| Compound | Space group | Case | Method | Calculated electronic band gap [eV] |
|---|---|---|---|---|
| orthorhombic ordered Ga₀.₂₅In₀.₇₅Sb | Amm2, no. 38 | +2.4% strain applied along the [010] axis | DFT (PBEsol) | 0.0 |